We ran PET-OMat-S (machine-learned potential) on cubic RbO4Cl (space group F-43m, #216) and found that its minimum optical phonon frequency ω_min at the Γ point (imaginary modes negative) is -42.71 cm-1.
We ran MACE-MPA-0 (machine-learned potential) on orthorhombic Pb2SnTiO6 (space group Amm2, #38) and found that its minimum optical phonon frequency ω_min at the Γ point (imaginary modes negative) is -69.69 cm-1.
We ran revPBE on cuprite cuprous oxide (+4.5% shear strain between [001] and [110]) and found that its minimum optical phonon frequency ω_min at the Γ point (imaginary modes negative) is 74.15 cm-1.
We ran DFT-PBE on K2Li2GeSe4 (space group Fddd) and found that its minimum optical phonon frequency ω_min at the Γ point (imaginary modes negative) is 20.28 cm-1, its average electronic part of the relative permittivity is 5.325 and its directionally averaged long-wavelength refractive index is 2.308.